Relaxed structures from a DFT study of Ga on Hf's site near the interface of amorphous HfO2 on amorphous InGa3Zn2O8

They can include metastable forms and reference structures, such as a clean host or a free molecule. Learned potentials proposed many of the starting structures, and made any amorphous part.

A periodic cell (Ga30Hf40In10O160Zn20), relaxed in r2SCAN:
260
Lattice="11 0 0 0 11 0 0 0 25.96" pbc="T T T"
Ga 0.905 4.806 0.212
O 0.675 1.299 0.351
Ga 1.858 9.32 0.546
O 4.313 10.968 0.627
O 4.559 5.694 0.665
O 0.671 7.933 0.723
O 10.305 5.792 0.92
O 3.514 8.439 0.877
Zn 4.797 1.866 1.01
In 9.749 2.436 1.096
O 7.709 9.939 1.295
Zn 7.312 0.837 1.734
O 1.875 5.48 1.679
O 7.206 5.868 1.694
Zn 7.114 7.964 1.804
In 9.795 9.818 1.847
O 1.032 10.32 1.898
Ga 1.414 1.276 2.121
O 6.258 2.605 2.117
Zn 5.772 4.554 2.128
Ga 4.53 9.769 2.092
O 3.171 2.009 2.156
O 0.593 3.028 2.345
Ga 0.529 6.752 2.255
O 9.099 7.771 2.303
O 9.335 0.858 2.459
O 8.884 3.712 2.537
Ga 8.908 5.591 2.548
In 3.484 6.767 2.474
Zn 2.683 3.819 2.706
O 5.256 8.07 2.836
O 5.777 0.049 2.975
O 1.713 7.86 3.126
O 4.273 4.918 3.359
O 3.336 10.159 3.442
O 10.607 5.776 3.54
Zn 4.054 0.992 3.714
Zn 7.583 2.823 3.66
Ga 1.495 9.662 3.728
Ga 0.192 4.051 3.876
O 1.175 0.758 4.024
O 10.317 9.648 3.985
O 8.176 6.061 4.281
In 10.083 0.8 4.519
O 1.928 4.255 4.537
In 9.073 7.957 4.502
Ga 6.748 10.672 4.487
Ga 5.458 7.91 4.709
O 7.114 8.902 4.664
O 8.005 1.028 4.924
O 3.457 6.907 4.864
O 10.23 2.979 5.019
O 6.589 3.581 5.081
O 3.695 2.004 5.239
Ga 3.482 5.059 5.163
Ga 7.204 5.208 5.554
O 1.607 9.332 5.586
O 5.885 6.461 5.717
O 5.875 0.258 5.999
In 1.893 1.319 5.994
Ga 2.746 8.039 6.118
Zn 5.067 2.918 6.172
O 4.557 8.725 6.333
O 9.699 7.944 6.488
O 10.813 0.372 6.562
Zn 10.995 9.358 6.678
Ga 7.451 1.167 6.778
Ga 10.401 3.436 6.796
O 4.072 4.545 6.851
Ga 4.708 10.417 7.118
O 1.053 2.755 7.279
O 7.869 5.226 7.303
O 10.476 5.199 7.262
O 3.007 0.089 7.392
Zn 5.629 7.268 7.413
O 6.282 2.352 7.61
O 9.064 2.357 7.599
Ga 9.077 6.637 7.634
O 1.987 7.471 7.702
O 8.286 10.81 7.816
Ga 9.92 0.662 8.234
Zn 0.906 5.901 8.207
O 7.357 7.685 8.286
In 7.644 3.646 8.719
O 0.315 9.88 8.691
O 5.714 10.433 8.658
Ga 4.204 4.713 8.768
O 4.511 6.699 8.894
Ga 7.403 9.476 8.867
Ga 2.134 10.409 8.869
Zn 1.753 2.696 8.987
Zn 5.423 1.566 9.212
O 3.741 2.932 9.2
O 10.127 6.908 9.259
Ga 2.798 7.446 9.434
O 2.319 5.534 9.588
O 3.381 9.23 9.554
O 5.965 4.653 9.672
O 1.889 0.829 9.988
Ga 10.643 8.682 9.995
O 9.895 1.113 10.101
O 7.116 2.095 10.16
In 6.315 6.691 10.18
O 8.884 9.412 10.162
O 8.782 4.2 10.524
O 6.363 8.876 10.536
O 1.272 7.856 10.63
Ga 4.794 9.938 10.625
O 1.116 3.254 10.726
Ga 9.485 5.909 10.748
O 4.775 0.753 10.832
Ga 8.274 0.987 11.032
Zn 0.46 0.355 11.148
In 3.255 2.084 11.207
Ga 1.76 4.966 11.337
O 8.114 6.938 11.303
Zn 7.134 3.496 11.665
Ga 7.886 8.877 11.706
In 10.299 3.071 11.809
O 10.876 5.324 11.8
O 3.338 4.077 11.857
O 5.097 6.63 11.894
O 10.963 9.575 11.906
O 4.356 9.356 12.328
O 7.655 10.762 12.263
Ga 4.72 5.013 12.535
Ga 1.004 8.043 12.522
O 8.388 2.182 12.564
O 10.939 1.235 12.811
O 1.966 6.341 12.849
O 2.73 1.06 12.936
O 5.969 3.824 13.132
Zn 5.569 8.097 13.112
O 7.445 8.389 13.432
O 0.701 3.6 13.51
Zn 3.344 10.327 13.51
Zn 10.275 10.407 13.489
O 10.555 7.439 13.594
O 9.015 5.153 13.926
Hf 0.109 5.494 13.999
Hf 7.427 0.818 14.08
O 2.031 8.712 14.05
Hf 1.431 1.87 14.183
Zn 8.662 7.166 14.18
O 4.151 5.308 14.323
Hf 3.104 6.987 14.606
O 8.932 10.762 14.82
O 5.732 1.823 14.912
O 4.894 7.915 14.948
O 0.517 10.964 15.053
O 3.046 2.772 15.24
Hf 4.98 3.701 15.178
O 6.259 10.419 15.222
O 8.525 2.205 15.306
O 1.627 5.821 15.366
O 3.185 10.724 15.428
Hf 8.506 4.168 15.591
O 6.622 4.808 15.918
O 0.634 2.225 16.091
O 10.615 4.433 16.052
O 10.16 5.865 16.061
O 8.021 7.61 16.146
Hf 1.577 9.558 16.094
Hf 9.989 0.975 16.158
Hf 4.85 0.486 16.274
Hf 6.266 8.653 16.285
O 2.694 7.721 16.577
O 0.009 8.209 16.65
Hf 0.9 6.446 17.141
Hf 2.286 2.908 17.175
O 4.516 3.663 17.154
O 4.905 9.748 17.537
O 10.085 10.456 17.503
O 8.51 4.378 17.594
O 5.496 7.219 17.619
O 6.169 1.186 17.672
Hf 9.161 8.477 17.706
O 3.58 1.454 17.787
O 9.599 1.922 17.921
Hf 6.89 5.702 17.866
O 7.485 9.594 17.881
O 2.171 9.997 17.91
O 2.001 4.736 17.97
Hf 3.706 8.113 18.39
O 1.208 1.798 18.662
O 8.253 6.878 18.733
Hf 5.294 2.717 18.832
O 10.777 5.702 18.764
Hf 10.102 3.691 18.862
O 1.69 7.477 18.946
Hf 10.2 0.471 19.26
O 6.059 4.656 19.279
Hf 6.603 10.954 19.284
Hf 2.722 0.418 19.361
O 10.191 8.368 19.487
O 3.826 6.375 19.606
O 7.027 2.04 19.849
Hf 1.811 5.586 19.93
O 4.728 0.899 19.974
O 3.439 9.384 20.035
O 8.85 4.48 20.13
O 8.51 10.765 20.108
O 0.838 10.727 20.187
O 0.715 3.922 20.326
O 4.182 3.379 20.406
Hf 9.503 6.446 20.413
O 9.899 2.106 20.481
Hf 0.95 8.726 20.536
O 6.256 9.73 20.936
Hf 4.755 5.268 21.147
O 2.425 1.56 21.163
O 0.448 6.728 21.216
Hf 7.725 3.189 21.331
O 8.156 7.638 21.315
Hf 0.625 2.295 21.542
O 2.694 5.531 21.733
Hf 8.205 9.573 21.83
O 6.678 4.854 21.87
O 5.355 7.129 21.94
Hf 4.454 9.003 21.865
O 10.37 9.409 21.917
Hf 4.26 1.98 22.04
O 2.349 8.376 22.075
O 9.163 5.57 22.36
O 6.29 2.116 22.492
O 4.285 10.923 22.497
O 4.303 3.952 22.881
Hf 7.288 6.601 22.909
O 8.758 2.764 22.998
O 0.527 3.466 23.119
Hf 1.69 6.709 23.089
O 0.476 0.909 23.206
O 7.289 8.636 23.468
O 8.767 10.697 23.474
Hf 10.763 10.109 23.761
Hf 9.674 4.383 23.921
O 0.375 8.145 23.924
O 3.217 1.672 23.999
O 4.336 8.874 23.985
Hf 7.139 2.155 24.428
O 5.869 5.928 24.411
O 3.174 6.34 24.36
O 0.365 5.746 24.491
Hf 3.961 10.812 24.549
O 6.112 0.245 24.637
O 8.589 6.413 24.634
Hf 1.308 2.158 24.66
Hf 4.195 4.449 24.8
O 1.94 10.232 24.909
O 8.059 3.874 25.106
Hf 7.555 9.931 25.148
O 5.447 2.946 25.372
O 2.373 3.8 25.448
Hf 10.245 7.319 25.392
Hf 4.703 7.418 25.366
O 10.715 3.456 25.513
O 9.669 9.36 25.494
Zn 7.242 5.462 25.81
O 8.244 1.199 25.851
O 6.381 8.323 25.917

A periodic cell (Ga61Hf79In20O320Zn40, charge +1), relaxed in HSE06:
520
Lattice="11 11 0 -11 11 0 0 0 25.96" pbc="T T T"
O -4.715 8.383 0.001
Ga 0.874 4.823 0.182
Ga 0.878 15.854 0.164
O 0.642 1.324 0.406
O 0.641 12.333 0.374
Ga 1.814 9.334 0.563
Ga -9.191 9.364 0.562
O 4.526 5.738 0.73
O -6.704 10.983 0.661
O 4.301 10.981 0.659
O 4.501 16.747 0.719
O 0.532 8.041 0.836
O 0.552 19.039 0.782
O -0.718 5.822 0.943
O -7.552 8.462 0.907
O 3.463 8.452 0.901
O -0.73 16.85 0.923
Zn -6.242 12.882 1.008
Zn 4.758 12.892 0.985
In -1.253 2.431 1.112
In -1.254 13.438 1.097
O -3.293 9.948 1.313
O 7.711 9.956 1.288
O 1.837 5.492 1.665
O -3.823 5.853 1.705
Zn -3.709 11.838 1.713
Zn 7.284 11.845 1.697
O 1.822 16.499 1.662
O -3.804 16.861 1.706
Zn -3.93 7.959 1.783
Zn 7.087 7.966 1.794
In -1.221 9.799 1.835
In 9.769 9.815 1.853
O 1.036 10.356 1.939
O -9.996 10.346 1.954
Ga -6.509 9.774 2.097
Ga 4.503 9.776 2.096
Ga 1.397 12.284 2.127
O -4.782 13.618 2.147
O 6.209 13.622 2.138
Zn -5.291 15.577 2.076
Zn 5.694 15.583 2.077
Ga -9.607 12.28 2.157
O -7.856 13.015 2.202
O 3.146 13.023 2.176
Ga 0.495 17.766 2.244
Ga 0.519 6.752 2.268
O -1.981 7.769 2.348
O 0.58 3.015 2.406
In 3.472 6.763 2.441
O 0.58 14.013 2.393
In 3.45 17.768 2.442
O -1.96 18.795 2.361
O -2.108 3.725 2.547
Ga -2.108 5.612 2.536
O -1.656 11.854 2.469
O 9.326 11.857 2.487
Ga -2.105 16.604 2.545
O -2.102 14.719 2.556
Zn 2.62 3.837 2.704
Zn 2.613 14.838 2.698
O -5.799 8.075 2.865
O 5.223 8.082 2.857
O -5.24 11.049 2.993
O 5.776 11.054 2.987
O 1.727 7.844 3.14
O 1.698 18.844 3.134
O 4.228 4.917 3.368
O 4.212 15.923 3.367
O -0.409 5.784 3.549
O -7.683 10.164 3.466
O 3.339 10.171 3.468
O -0.409 16.778 3.533
Zn -3.461 13.875 3.63
Zn 7.538 13.882 3.617
Ga -9.511 9.643 3.74
Ga 1.509 9.656 3.719
Zn -6.969 11.999 3.725
Zn 4.041 12.015 3.703
Ga 0.155 4.061 3.896
Ga 0.152 15.056 3.884
O -0.726 9.639 3.978
O -0.729 20.646 4.005
O -9.845 11.745 4.092
O 1.161 11.754 4.068
O -2.823 6.047 4.301
O -2.813 17.052 4.306
In -1.977 7.959 4.491
Ga -4.27 10.653 4.481
Ga 6.733 10.663 4.486
In -0.927 11.792 4.495
In 10.069 11.789 4.524
In -1.969 18.963 4.515
O 1.892 4.277 4.562
O 1.885 15.258 4.566
Ga -5.584 7.882 4.716
Ga 5.427 7.891 4.713
O -3.929 8.886 4.684
O 7.079 8.897 4.688
O 3.477 6.915 4.878
O -2.991 11.971 4.939
O 3.445 17.901 4.894
O -0.769 2.959 5.039
O 8.012 11.968 4.966
O -0.755 13.961 5.047
O -4.401 14.576 5.109
O 6.593 14.574 5.096
Ga 3.451 5.071 5.15
Ga 3.44 16.059 5.157
O -7.323 12.944 5.303
O 3.675 12.98 5.267
Ga -3.803 5.203 5.557
O 1.591 9.313 5.57
Ga -3.791 16.206 5.567
O 1.583 20.29 5.591
O -5.12 6.45 5.726
O 5.901 6.462 5.723
O -5.138 11.242 5.99
O 5.849 11.254 5.986
In -9.117 12.261 6.033
In 1.879 12.297 5.997
Ga 2.741 8.041 6.108
Ga 2.736 19.024 6.141
Zn -5.95 13.92 6.18
Zn 5.059 13.911 6.17
O -6.456 8.705 6.336
O 4.547 8.718 6.333
O -1.305 7.916 6.451
O -0.222 11.343 6.543
O -1.301 18.904 6.481
O -0.212 0.329 6.586
Zn -0.017 9.339 6.654
Zn -0.006 20.32 6.709
Ga -0.591 3.404 6.807
O 4.062 4.553 6.821
Ga -3.556 12.129 6.763
Ga 7.425 12.119 6.784
Ga -0.582 14.408 6.815
O 4.054 15.537 6.837
Ga -6.292 10.393 7.106
Ga 4.702 10.404 7.113
O 1.023 2.662 7.309
O -3.095 5.201 7.284
O -0.509 5.155 7.277
O 1.021 13.644 7.339
O -3.073 16.197 7.289
O -0.481 16.152 7.309
Zn -5.366 7.254 7.422
Zn 5.617 7.253 7.413
O -8.007 11.008 7.403
O 2.992 11.055 7.368
O -1.937 2.332 7.596
Ga -1.919 6.628 7.613
O -4.696 13.329 7.587
O -1.941 13.339 7.585
O 6.295 13.338 7.595
Ga -1.899 17.613 7.647
O 1.992 7.457 7.676
O 2.015 18.442 7.727
O -2.718 10.787 7.8
O 8.274 10.777 7.809
Zn 0.887 5.912 8.231
O -3.626 7.666 8.24
Ga 9.892 11.645 8.224
Ga -1.096 11.651 8.198
O 7.359 7.659 8.257
Zn 0.888 16.921 8.296
O -5.262 10.376 8.611
O 5.735 10.426 8.617
In -3.336 3.627 8.699
O 0.347 9.868 8.655
In -3.348 14.627 8.71
O 0.374 20.806 8.691
Ga 4.174 4.702 8.756
Ga 4.217 15.706 8.757
O -6.487 6.688 8.902
O 4.495 6.69 8.881
Ga -3.58 9.435 8.851
Ga 7.403 9.437 8.864
Ga -8.842 10.373 8.924
Ga 2.152 10.391 8.87
Zn 1.708 2.681 9.03
Zn 1.792 13.695 9.024
O -7.281 13.91 9.123
O -0.849 6.92 9.203
Zn -5.521 12.543 9.18
Zn 5.448 12.574 9.219
O 3.762 13.937 9.206
O -0.844 17.888 9.258
Ga 2.798 7.429 9.409
O 3.41 9.215 9.51
O -5.031 15.671 9.529
Ga 2.806 18.418 9.469
O 2.308 5.51 9.56
O -7.606 9.197 9.619
O 5.992 15.674 9.57
O 2.335 16.508 9.628
Ga -0.326 8.7 9.978
O -9.099 11.81 9.996
O 1.927 11.814 9.976
O -1.095 12.057 10.034
Ga -0.322 19.703 10.048
O 8.897 9.341 10.136
O -2.086 9.371 10.125
O 9.901 11.992 10.058
O 7.156 13.084 10.127
In -4.702 6.671 10.209
In 6.313 6.665 10.158
O -3.858 13.104 10.15
O -2.176 4.195 10.454
O -4.593 8.858 10.5
O 6.367 8.863 10.485
O -2.201 15.198 10.467
O 1.3 7.894 10.569
Ga 4.797 9.913 10.633
O 1.275 18.806 10.649
O 1.053 3.208 10.749
Ga -1.485 5.895 10.683
Ga -6.159 9.907 10.651
O -6.215 11.721 10.733
O 4.771 11.73 10.79
O 1.15 14.222 10.774
Ga -1.488 16.883 10.751
Ga -2.682 12.015 11.022
Ga 8.301 11.958 11.014
Zn 0.467 11.395 11.114
In -7.678 13.077 11.141
O -2.879 6.903 11.188
Zn -10.527 11.462 11.216
In 3.269 13.034 11.248
O -2.889 17.895 11.212
Ga 1.785 4.88 11.358
Ga 1.805 15.923 11.409
O 3.46 4.098 11.64
Zn 7.283 14.506 11.613
O -0.059 5.388 11.692
Ga -3.063 8.863 11.681
Ga 7.885 8.851 11.684
Zn -3.758 14.533 11.69
O 3.418 15.024 11.845
O -0.129 16.261 11.821
O -5.93 6.649 11.903
O 5.138 6.623 11.855
O 0.013 9.609 11.857
In -0.638 14.105 11.941
O 0.025 20.585 11.878
In -0.682 3.145 12.091
O 7.659 10.726 12.214
O -3.302 10.782 12.229
O 4.346 9.337 12.309
O -6.475 9.408 12.378
Ga 4.717 5.031 12.524
Ga 1.086 8.09 12.47
O 8.415 13.11 12.51
O -2.508 13.204 12.51
Ga 4.726 16.021 12.549
Ga 1.036 18.982 12.551
O 2.048 6.414 12.797
O 0.028 12.245 12.798
O 2.042 17.274 12.832
O 0.071 1.309 12.923
O -8.121 12.083 12.884
O 2.812 12.035 12.994
O -5.023 14.825 13.042
O 6.198 15.06 13.019
Zn 5.578 8.079 13.115
Zn -5.32 8.084 13.17
O 1.237 3.799 13.336
O -0.453 7.461 13.408
O -3.419 8.324 13.375
O 7.469 8.292 13.357
Zn -7.593 10.31 13.523
Zn 10.323 10.352 13.501
Zn -0.643 10.468 13.482
O -0.438 18.369 13.536
Zn 3.406 10.257 13.608
O 0.826 14.601 13.553
O -1.329 4.255 13.806
Hf 0.213 5.582 13.863
O -1.937 16.01 14.029
O 2.137 19.631 14.012
Hf 1.714 2.078 14.118
O 2.005 8.705 14.06
Hf -3.575 11.849 14.104
Hf 7.445 11.84 14.091
Hf 0.08 16.461 14.076
Hf 1.501 12.838 14.244
O 4.173 5.324 14.293
Zn -2.464 17.994 14.259
O 4.27 16.213 14.393
Zn -2.064 7.549 14.513
Hf 3.165 17.911 14.63
Hf 3.111 6.996 14.659
O 8.874 10.697 14.758
O -2.045 10.786 14.773
O 5.785 13.006 14.791
O 4.858 7.985 14.92
O -5.271 12.865 14.898
O -6.061 7.881 14.958
O 0.557 10.998 15.094
Hf 5.679 14.987 15.109
O 0.384 21.612 15.103
O -4.754 10.489 15.249
Hf -5.797 14.816 15.16
O 1.622 5.756 15.343
O 6.124 10.588 15.254
O -2.498 13.241 15.279
O 8.573 13.161 15.333
O -7.851 10.82 15.379
O -7.852 13.888 15.425
O 1.665 16.779 15.369
O 3.265 10.585 15.52
O 3.099 13.397 15.519
O -0.936 5.975 15.632
Ga -2.494 15.117 15.608
O -4.184 15.98 15.628
O -3.735 5.053 15.652
O 0.672 1.982 15.843
Hf -1.891 4.133 15.802
O 0.498 13.321 16.041
Hf -9.356 9.494 16.086
Hf 9.988 11.82 16.106
Hf 4.686 11.865 16.145
Hf -1.069 12.018 16.149
O -0.448 15.571 16.14
O -0.799 16.99 16.078
O -3.067 18.761 16.052
O -2.949 7.902 16.174
Hf 1.542 9.503 16.171
Hf 6.172 8.785 16.35
Hf -6.211 11.602 16.285
Hf -4.782 8.735 16.367
O 2.666 7.731 16.583
O 2.741 18.666 16.584
O -0.019 8.161 16.738
O 0.073 19.2 16.712
O -0.02 4.061 16.981
Hf 0.66 6.227 17.064
O 5.374 14.919 17.097
Hf 0.919 17.418 17.142
Hf 1.931 3.012 17.161
Hf 2.048 13.853 17.243
O -5.82 14.926 17.168
O 5.426 7.19 17.519
O -6.194 9.767 17.482
O 9.958 10.365 17.519
O -0.964 10.467 17.502
O -2.613 15.271 17.509
O -5.47 7.195 17.625
O 6.046 12.173 17.635
Hf -1.886 19.395 17.622
O -2.532 4.248 17.731
O -4.9 12.178 17.714
Hf -4.267 16.57 17.737
Hf -1.875 8.538 17.807
O 4.919 9.745 17.832
O -7.448 12.742 17.797
O -1.377 1.821 17.892
Hf -4.116 5.577 17.856
O 7.451 9.548 17.873
O -8.826 10.079 17.878
O 2.147 10.075 17.918
O 3.588 12.74 17.926
O -1.463 12.901 17.922
O 2.162 4.865 17.996
O -3.603 9.617 18.011
O 2.073 15.714 17.974
Hf -7.273 8.074 18.414
Hf 3.665 8.093 18.405
O 1.157 1.844 18.639
O 1.104 12.697 18.619
O -2.804 17.791 18.628
O -2.741 6.824 18.693
Hf -5.715 13.787 18.847
Hf 5.361 13.774 18.85
Hf -1.062 14.72 18.789
O -0.23 16.675 18.757
Hf -0.874 3.617 18.884
O -0.234 5.737 18.889
O 1.657 7.521 19
O 1.694 18.471 18.956
Hf 6.42 10.843 19.18
Hf -4.43 11.011 19.349
Hf 10.063 11.383 19.255
Hf -8.311 11.493 19.289
Hf -0.815 11.478 19.264
Hf 2.723 11.422 19.394
O -4.945 15.725 19.425
O 6.141 15.701 19.468
O -0.873 19.326 19.473
O -0.856 8.414 19.575
O 3.821 17.347 19.607
O 3.837 6.458 19.659
O 6.979 13.056 19.835
Hf 1.794 5.631 19.91
O -4.026 13.082 19.879
Hf 1.777 16.566 19.938
O -7.518 9.376 20.007
O -6.327 11.919 19.981
O 4.686 11.893 20.018
O 3.305 9.407 20.094
O -10.202 10.708 20.104
O 8.357 10.733 20.079
O -2.223 15.503 20.114
O -2.513 10.81 20.161
O 0.812 10.752 20.231
O 0.749 3.909 20.341
O -2.094 4.477 20.259
O 0.705 14.893 20.284
Hf -1.58 17.476 20.344
Hf -1.522 6.454 20.445
O -6.849 14.405 20.43
O 4.212 14.403 20.424
O -1.087 2.039 20.467
Hf 0.957 8.74 20.549
O -1.134 13.127 20.458
Hf 0.888 19.721 20.486
O 6.152 9.69 20.928
O -4.765 9.775 20.985
Hf 4.742 5.294 21.142
O 2.384 12.605 21.145
O -8.615 12.528 21.153
Hf 4.752 16.293 21.166
O 0.398 17.727 21.207
O 0.418 6.76 21.277
O -2.899 7.659 21.336
Hf -3.338 14.246 21.35
Hf 7.633 14.259 21.296
O -2.911 18.646 21.31
Hf 0.603 2.288 21.52
Hf 0.573 13.319 21.526
O 2.675 5.574 21.735
O 2.662 16.561 21.736
Hf -6.567 9.043 21.845
Hf -2.808 9.596 21.844
Hf 8.091 9.589 21.792
Hf 4.387 9.006 21.881
O -0.722 20.448 21.874
O -4.359 4.894 21.992
O 5.311 7.143 22.006
O -5.689 7.168 21.964
O -0.665 9.428 21.979
Hf -6.779 12.987 22.013
Hf 4.233 12.984 22.014
O -4.378 15.869 21.971
O 2.292 19.414 22.039
O 2.312 8.397 22.142
O -1.896 16.576 22.356
O -1.864 5.67 22.474
O -6.734 10.948 22.526
O 4.236 10.933 22.527
O -4.754 13.143 22.522
O 6.237 13.141 22.519
O -2.293 2.785 22.946
Hf -3.746 6.657 22.945
O -6.758 14.943 22.896
O 4.244 14.958 22.888
Hf -3.761 17.623 22.911
O -2.285 13.779 22.996
Hf 1.657 17.764 23.048
O 0.492 3.438 23.14
Hf 1.652 6.727 23.08
O 0.474 14.478 23.126
O 0.434 0.909 23.229
O 0.451 11.931 23.232
O -3.783 8.696 23.482
O 7.216 8.659 23.475
O -2.269 10.717 23.519
O 8.678 10.714 23.458
Hf -0.341 21.134 23.702
Hf -0.268 10.135 23.783
Hf -1.324 4.34 23.868
Hf -1.354 15.397 23.889
O 0.344 19.197 23.917
O 0.38 8.177 23.995
O -6.731 8.901 23.995
O 4.294 8.903 24.021
O -7.822 12.685 24.018
O 3.178 12.692 24.029
O 3.128 6.336 24.404
Hf -3.894 13.192 24.436
Hf 7.106 13.205 24.414
O 3.111 17.361 24.377
O 0.322 5.76 24.506
O 5.817 5.943 24.463
O -5.206 5.966 24.459
O 0.331 16.79 24.482
Hf -7.056 10.839 24.558
Hf 3.932 10.842 24.561
O -2.45 17.483 24.641
Hf 1.28 2.142 24.677
O -2.516 6.604 24.727
O -4.9 11.287 24.696
O 6.09 11.291 24.685
Hf 1.273 13.185 24.66
Hf 4.147 4.46 24.772
Hf 4.152 15.483 24.768
O -2.97 3.942 25.034
O -9.06 10.297 24.966
O 1.925 10.27 24.962
Hf -3.476 9.932 25.147
Hf 7.504 9.924 25.127
O -2.973 14.92 25.076
Hf -0.787 7.333 25.399
Hf 4.655 7.432 25.358
Hf -6.365 7.454 25.358
O -5.585 13.988 25.414
O 5.419 14.005 25.399
Hf -0.784 18.355 25.365
O -0.32 3.47 25.536
O 2.337 3.797 25.465
O -1.363 9.395 25.529
O -0.317 14.499 25.532
O 2.339 14.829 25.451
O -1.392 20.385 25.473
Zn -3.773 5.499 25.8
Zn -3.765 16.498 25.804
O -2.779 12.288 25.906
O 8.222 12.303 25.89
O 6.325 8.348 25.953
